Calculated properties

GGA-PBEsol run on BaSr₂RhO₅(100) (space group Immm), 3.8 Å thick film finished: calculated bandgap = 0.00 eV
r2SCAN meta-GGA run on Sc5GaN6 (space group C2/m) finished: unit-cell parameter a = 5.478 Å, cell length b = 9.483 Å, unit cell dimension c = 5.476 Å
r2SCAN meta-GGA run on LiNbIrAl (space group F-43m), neutral iridium on the aluminum site, 32-atom simulation cell finished: average nearest-neighbor outward relaxation at the defect site = 0.036 Å, largest host-atom relaxation distance = 0.070 Å
HSE06 hybrid DFT run on CaAg2S2 (space group P-3m1), (11-20) surface, 8.3 Å film finished: calculated bandgap = 1.93 eV
GGA-PBEsol run on NbPtS2Se2 (space group Pm) (remark: doubtful: it includes the strain energy of another functional's geometry) finished: enthalpy of formation = -0.60 eV per atom
GGA-PBEsol run on Ba3Au (space group Cmcm), (110) surface, 4.2 Å film finished: surface energy γ = 0.42 J/m2
HSE06 hybrid DFT run on BeZnS₂ (space group Pmc2₁) finished: enthalpy of formation = -1.06 eV per atom
r2SCAN meta-GGA run on β-Ti3Au (space group Pm-3n), Pt substituting for Ti, 1 in 24 finished: density of electronic states g(E) within roughly 0.4 eV on either side of the Fermi level = 0.927 states/eV per atom
r2SCAN meta-GGA run on La₂Zn₅Al₃ (space group P-4m2), neutral interstitial carbon atom, 30-atom simulation cell finished: largest host-atom relaxation distance = 0.455 Å
r2SCAN meta-GGA run on CaScTiPt2 (space group I-4m2) finished: unit-cell parameter a = 4.406 Å, unit cell dimension c = 10.92 Å, calculated density = 8.194 g/cm3, mean distance to the closest neighbouring atom = 2.772 Å, min. internuclear distance = 2.620 Å
DD-r2SCANH run on PbAl₂ZrO₆ (space group R3), neutral zirconium on the aluminum site (site 1 of 2), 70-atom simulation cell finished: calculated largest eigenvalue gap in the neighborhood of the Fermi level = 2.830 eV, calculated energy of the lowest unoccupied state relative to the highest occupied state = 2.169 eV, total spin moment m_s of the cell = 1 Bohr magnetons, highest spin magnetic moment among all atomic sites = 0.270 Bohr magnetons
r2SCAN meta-GGA run on Ga2V2O7 (space group C2/m) finished: average electron effective mass = 0.86 m_e
r2SCAN+SOC run on Sr₂PtZn(010) (space group P2₁/m), 6.6 Å thick film finished: E_vac − E_F = 2.78 eV
r2SCAN meta-GGA run on BaH₄O₂Br₂ (space group C2/c), nitrogen dopant on an oxygen site, 1/16 substitution finished: ΔE_sub = 4.34 eV
r2SCAN meta-GGA run on W₂HfTiSi₂Ge₆ (space group C2) finished: enthalpy of formation = -0.14 eV per atom
TM run on KSnFI2 (space group P21/m), sheet, 2 layers finished: electron affinity = 2.83 eV
GGA-PBEsol run on Cr₄SnS₈ (space group F-43m) finished: density of electronic states g(E) within roughly 0.4 eV on either side of the Fermi level = 0.318 states/eV per atom, spin polarization near the Fermi level = 66.40 %, G_VRH = 23.69 GPa, E_Hill = 62.99 GPa, C11 = 83.49 GPa, C12 = 50.53 GPa
DFT-LDA run on Ni₄CuIn (space group F-43m), silver dopant on a nickel site, 1/16 substitution (remark: not the ground state; doubtful) finished: density of electronic states g(E) within roughly 0.4 eV on either side of the Fermi level = 0.994 states/eV per atom
rVV10 run on Ca₃Sb₂S₄Te₂ (space group R-3m), phosphorus dopant on a sulfur site (next to 3 Ca and 3 Sb), 1/16 substitution finished: total spin moment m_s of the cell = 0.913 Bohr magnetons, highest spin magnetic moment among all atomic sites = 0.178 Bohr magnetons
r2SCAN meta-GGA run on ordered Sr₀.₅Ca₂.₅Mg₂(110) (space group P4/mmm), 5.6 Å thick film finished: density of electronic states g(E) within roughly 0.2 eV on either side of the Fermi level = 0.940 states/eV per atom
OFR2 run on MgZrPtPd (space group F-43m), zinc dopant on a magnesium site, 1/8 substitution finished: density of electronic states g(E) within roughly 0.4 eV on either side of the Fermi level = 0.595 states/eV per atom
r2SCAN+SOC run on In2Au2Sn (space group P-3m1), (10-11) surface, 10.1 Å film finished: surface energy γ = 0.63 J/m2
SevenNet-l3i5+D3(BJ) (machine-learned potential) run on RbNa₂Au₃Sb₂ (space group R-3m) finished: C44 = 16.65 GPa, highest phonon frequency at q = 0 for the cell used in the calculation = 196.1 1/cm, Hill-averaged Poisson ratio = 0.339, polycrystalline longitudinal sound velocity = 2.413 km s⁻¹, aggregate shear-wave velocity V_S = 1.192 km s⁻¹, elastic Debye temperature θ_D = 133.9 K
GGA-PBEsol run on Mg₃Ni₄P₄ (space group C2/m), neutral nickel on the magnesium site (6-fold site), supercell size: 33 atoms, reference: pure elements finished: formation energy = 1.07 eV